DFT results

formula  symmetry  functional  T_Curie [K]  magnetic ordering temperature in the mean-field approximation [K]  ΘCW [K]  width of the magnon spectrum [meV]  spin-wave stiffness [meV Å²]  exchange stiffness A [pJ/m]
V3Hg2Cl8  C2/m  r2SCAN meta-GGA  56  188  181  84  53  0.42